Computed values

We ran HSE06 with 30% exact exchange on stannite-type Cu₂HgGeTe₄ (share: 30) and found that its band gap by HSE06 with 30% exact exchange is 0.52 eV.